crystal & case & functional & remark & nuclear quadrupole coupling constant C_Q of ⁶⁷Zn [MHz] \\
\hline
amorphous InGaZnO$_4$ quenched at 3 K/ps & Zn atom (bonded to 4 O at 1.90 to 2.27 Å), undefected host, quenched structure no. 7 & r2SCAN with semicore states & such values missed their lab check; a learned potential made the glass & 45.0 \\
amorphous indium zinc oxide with an atomic In:Zn ratio of 1:3 & Zn atom (bonded to 4 O; 3.03 Å from the defect) at interstitial H (charge +1; as a hydroxyl; nearest metals Zn at 2.2 Å, Zn at 2.3 Å, In at 2.7 Å, In at 2.8 Å and Zn at 2.9 Å) & LAK on r2SCAN geometries & such values missed their lab check; a learned potential made the glass & 22.5 \\
amorphous 1:3:6 indium-gallium-zinc oxide & Zn atom (bonded to 4 O at 1.92 to 2.11 Å), undefected host, quenched structure no. 1 & r2SCAN with semicore states & such values missed their lab check; a learned potential made the glass & 23.5 \\
amorphous In-Ga-Zn oxide (In:Ga:Zn = 5:1:6) & Zn atom (bonded to 4 O; 3.05 Å from the defect) at interstitial H (charge -1; as H on metal; nearest metals Zn at 1.7 Å, Zn at 1.8 Å, Zn at 2.7 Å, Zn at 3.1 Å and Zn at 3.2 Å) & LAK on r2SCAN geometries & such values missed their lab check; a learned potential made the glass; usually not the lowest form at this charge & -21.8 \\